| Crystal | System | Theory | Remark | Bond dissociation energy (BDE) at 0 K [eV] |
|---|---|---|---|---|
| gas-phase dissociation PhNO2 → C6H4NO2 (SMILES O=[N+]([O-])c1[c]cccc1) + H | parent molecule: nitrobenzene | r2SCAN-D4//ωB97X-D3(BJ) | not checked against measurements | 4.68 |
| vapor-phase elimination of atomic Cl from InClBr2 to give InBr2 | - | ωB97M-V//ωB97X-D3(BJ) | not checked against measurements | 3.66 |
| vapor-phase elimination of atomic F from SnF4(AsH3) to give SnF3(AsH3) | - | ωB97M-V//ωB97X-D3(BJ) | not checked against measurements | 4.62 |
| the gas-phase dissociation SiHBr3 → SiHBr2 + Br | - | PBE0-D3(BJ)//ωB97X-D3(BJ) | not checked against measurements | 3.80 |
| gas-phase dissociation GeH3(vinyl) → GeH2(vinyl) + H | - | ωB97M-V//ωB97X-D3(BJ) | not checked against measurements | 3.49 |
| gas-phase dissociation AlH3(NCMe) → AlH3 + MeCN | NCMe: acetonitrile | r2SCAN-D4//ωB97X-D3(BJ) | not checked against measurements | 0.96 |
| vapor-phase elimination of atomic Cl from RuCl(CO)4 to give Ru(CO)4 | - | r2SCAN-D4//ωB97X-D3(BJ) | not checked against measurements | 2.89 |
| gas-phase dissociation TaCl(OEt) → Ta(OEt) + Cl | - | ωB97M-V//ωB97X-D3(BJ) | not checked against measurements; a ground state's spin is unsure; spin-contaminated | 5.42 |
| gas-phase dissociation TiCl3(OtBu) → TiCl2(OtBu) + Cl | - | r2SCAN-D4//ωB97X-D3(BJ) | not checked against measurements | 4.32 |
| bond breaking in a free TeS molecule to give neutral Te and S atoms | - | r2SCAN-D4//ωB97X-D3(BJ) | not checked against measurements | 3.52 |
| the gas-phase dissociation GeF2(OH)2 → GeF(OH)2 + F | - | PBE0-D3(BJ)//ωB97X-D3(BJ) | not checked against measurements | 5.22 |
| gas-phase dissociation SeH(OMe) → Se(OMe) + H | - | CCSD(T)//ωB97X-D3(BJ) | not checked against measurements | 2.97 |
| gas-phase dissociation GaMe3(NCMe) → GaMe2(NCMe) + CH3 | NCMe: acetonitrile | PBE0-D3(BJ)//ωB97X-D3(BJ) | not checked against measurements | 3.18 |
| vapor-phase elimination of atomic O from AsO2I to give AsOI | - | r2SCAN-D4//ωB97X-D3(BJ) | not checked against measurements | 3.12 |
| gas-phase dissociation WF5(OEt) → WF5 + OEt | - | ωB97M-V//ωB97X-D3(BJ) | not checked against measurements; a structure keeps a stray imaginary mode | 3.72 |
| gas-phase dissociation InHMe2 → InHMe + CH3 | - | PBE0-D3(BJ)//ωB97X-D3(BJ) | not checked against measurements | 2.62 |